First-principles data

Within HSE06, the silicon–silicon complex (SiC–SiC) in 4H-SiC is found to have a μ$_{spin}$(q = +2) of 0 μ_B, a μ$_{spin}$(q = +1) of 1 μ_B and a μ$_{spin}$(q = 0) of 0 μ_B. The (10$\bar{1}$1) surface of Rh$_5$B$_4$ in P6$_3$/mmc (terminated by Rh over Rh (out of RhB), B, B, B (out of RhB), Rh, B and Rh) was studied in r²SCAN, where its directionally averaged tensile surface stress equals 4.3 N/m. The (001) surface of TiGeSi in C2/c (ending in TiGeSi over TiGeSi) was studied in r²SCAN, where its vacuum work function equals 3.82 eV. Within r2SCAN+rVV10 with HSE06 band edges, interstitial Bi in Sr4BiI5 in C2/m (remark: further charges may be stable) is found to have an E$_{ZPL}$ (hole capture, initial charge 0) of 1.15 eV, a Franck–Condon relaxation energy on hole trapping by the 0 charge state of 0.36 eV, a mean phonon energy E$_{ph}$ for capture of a hole by the 0 charge state of 12 meV, a classical activation energy for non-radiative capture of a hole by the defect with charge 0 of 0.43 eV, a luminescence band maximum for radiative capture of a hole by the defect with charge 0 of 0.79 eV and a luminescence band width at 300 K for capture of a hole by the defect with charge 0 of 0.33 eV. Within HSE06, the ScInF6 (01-12) surface in R-3 (outermost layer half a layer of F, subsurface 2 F and ScIn, from the bulk band edges) is found to have an IP of 12.31 eV. Within r2SCAN+U, the (111) surface of double perovskite Nd$_2$CoMnO$_6$ (terminated by O over 3 O) (remark: 4f levels left out) is found to have a theoretical E$_{gap}$ at the surface of 0.94 eV. The (111) surface of VCoNiRh in Pmmm (terminated by VCoNiRh over VCoNiRh) was studied in r²SCAN, where its perpendicular relaxation of the outermost rhodium atoms away from the slab's central plane equals -0.02 Å, its perpendicular relaxation of the outermost cobalt atoms away from the slab's central plane equals -0.04 Å, its perpendicular relaxation of the outermost nickel atoms away from the slab's central plane equals -0.04 Å and its perpendicular relaxation of the outermost vanadium atoms away from the slab's central plane equals -0.06 Å. A missing oxygen atom (VO) in ScTiSbO$_6$ in P$\bar{3}$1c was studied in r2SCAN with HSE06 band edges (remark: further charges may be stable), where its luminescence band width at 300 K for capture of a hole by the defect with charge 0 equals 0.66 eV. Within r2SCAN with HSE06 band edges, O vacancy in tetragonal SrHfO3 in I4/mcm (site 4a at 0 0 0.25) (remark: further charges may be stable; The perfect crystal gains by a distortion that a defect or a carrier set off in another calculation, so it is probably unstable at 0 K, and these numbers are for the undistorted form) is found to have a N$_{unpaired}$ (q = +2) of 0.00, a N$_{unpaired}$ (q = +1) of 1 and a N$_{unpaired}$ (q = 0) of 0.00. Within r2SCAN+rVV10 with HSE06 band edges, K on Ba's site in CaAl2Si2-type BaMg2As2 in P-3m1 (in the growth that favours it most) is found to have a ΔH$_f$ (E$_F$ = E$_{VBM}$ + E$_g$/2) of -0.15 eV. Within HSE06, the (010) surface of SrNb$_8$O$_{14}$ in Pbam (terminated by a half layer of O over O, from the bulk band edges) is found to have an electron affinity χ of 5.27 eV. Within PBE0, the carbon–tin complex (CO–SnHf) in m-HfO$_2$ (remark: some electrons of C_O–Sn_Hf(-4) may be the host's own) is found to have a binding energy of the complex for C$_\text{O}$′′ + Sn$_\text{Hf}$′′ -> (C$_\text{O}$–Sn$_\text{Hf}$)′′′′ (energy cost of separating the pair) of -1.12 eV.